Computed values

crystal; system; method; remark; result
O-site N near the a-Al2O3/a-InGaZnO4 interface; 2.6 Å deep in the a-Al2O3 layer measured from interface 2, bonded to 2 Al; HSE06; "one site in one model; this method missed its lab check"; 14N isotropic hyperfine interaction at the main spin-bearing atom, charge state 0 28.9 MHz
one In atom on free-standing pristine graphene, at 2% biaxial tension; -; r2SCAN+rVV10; not checked against measurements; permeation barrier across the sheet, referenced to the landing site 11.42 eV
amorphous In-Ga-Zn oxide (In:Ga:Zn = 10:1:1); "O atom (neighbours In at 2.05 Å (which has 5 O), In at 2.09 Å (6 O), In at 2.10 Å (4 O); 2.18 Å from the defect) at an O vacancy (charge +2; the missing O was bonded to 4 In; nearest metals In at 2.2 Å, In at 2.4 Å, In at 2.7 Å, In at 2.8 Å and In at 3.5 Å)"; LAK with a full core hole on r2SCAN geometries; "such values missed their lab check; a learned potential made the glass"; "ΔE_onset (O K-edge XAS, relative to the same atom without the defect) 0.01 eV; centre-of-gravity shift of the O K-edge absorption spectrum with respect to the same atom in the defect-free cell 0.01 eV"
rhombohedral Sb2Te3; Re_Sb; r2SCAN+rVV10 with HSE06 band edges; "a lower state may be missing; this method missed its lab check"; maximum stable charge state 1 e